DFT results

Task: estimate the r²SCAN ΔSCF on r²SCAN+rVV10 geometries result for a surface Hf atom (bonded to 6 O, and to O of the adsorbate; 2.0 Å below the adsorbate-free surface's top heavy atom) beside intact adsorbed hexafluoroacetylacetone (enol) on hydroxylated (1̄11) face of monoclinic-phase HfO₂ bearing 2.3 terminal and 2.3 bridging OH groups per square nanometer (at a coverage of 0.76/nm²) (remark: its lab check passed, but had no case like this; at best metastable, as a reacted form is lower; a bond of the surface opens; less sure for a transition metal in a compound).
Answer: binding energy offset of the hafnium 4f7/2 photoemission peak from the substrate's own peak 0.06 eV, Hf 4f7/2 BE shift from the substrate line (initial-state part only) 0.01 eV and screening component of the substrate-referenced hafnium 4f7/2 binding-energy shift 0.05 eV